First-principles data

orthorhombic iron diantimonide (#58) | DFT (r2SCAN) | energy of formation: 0.1 eV/atom; vs experiment: formation enthalpy -15.1 kJ/mol, or -0.0522 eV/atom (298 K)
V2W2O11 (Cmm2) | r2SCAN+U | energy of formation: -2.2 eV/atom
hexagonal ErHgGa (#186) | DFT (r2SCAN) | energy of formation: -0.6 eV/atom
hexagonal ScZr$_2$N$_3$ (#186) | DFT (r2SCAN) | energy of formation: -2.1 eV/atom
cubic Sc$_3$ZrS$_4$ (#221) | DFT (r2SCAN) | energy of formation: -2.0 eV/atom
monoclinic Ba$_6$PtGeP (#5) | DFT (r2SCAN) | energy of formation: -0.7 eV/atom
orthorhombic Bi$_2$TeS$_2$ (#62) | DFT (r2SCAN) | energy of formation: -0.3 eV/atom
cubic CuCr$_2$Te$_4$ (#227) | DFT (r2SCAN) | energy of formation: -0.4 eV/atom
Ge4Si5O18 (C2) | DFT (r2SCAN) | energy of formation: -2.5 eV/atom
Cs2TlCuVTe4 (C2) | DFT (r2SCAN) | energy of formation: -0.7 eV/atom
tetragonal magnesium indium telluride (#82) | r2SCAN+rVV10 | energy of formation: -0.6 eV/atom
double perovskite Ba$_2$YSbO$_6$ (#225) | DFT (r2SCAN) | energy of formation: -3.0 eV/atom
Cs3WSbTe3 (Pnma) | r2SCAN+rVV10 | energy of formation: -0.6 eV/atom
triclinic KNaSnSi$_3$As$_6$ (#2) | DFT (r2SCAN) | energy of formation: -0.3 eV/atom
Cd4BeTe5 (I-4) | r2SCAN+rVV10 | energy of formation: -0.5 eV/atom
trigonal AsS$_2$ (#164) | rev-vdW-DF2 | energy of formation: 0.0 eV/atom
orthorhombic In$_4$Te$_2$Se (#58) | r2SCAN+rVV10 | energy of formation: -0.4 eV/atom
hexagonal Cs$_2$LuGaO$_4$ (#186) | r2SCANh | energy of formation: -2.4 eV/atom
tetragonal LuZrHgTl$_5$ (#123) | DFT (r2SCAN) | energy of formation: -0.1 eV/atom
tetragonal NiCuAl$_2$ (#123) | DFT-PBEsol | energy of formation: -0.5 eV/atom
monoclinic LaMg$_3$Sb$_5$Se$_6$S$_6$ (#8) | DFT (r2SCAN) | energy of formation: -0.9 eV/atom
tetragonal Hf$_2$Nb$_5$Tc (#123) | DFT (r2SCAN) | energy of formation: -0.1 eV/atom
tetragonal tantalum oxytribromide (#84) | DFT (r2SCAN) | energy of formation: -1.7 eV/atom
orthorhombic PbSn$_2$O$_6$ (#60) | DFT (r2SCAN) | energy of formation: -1.6 eV/atom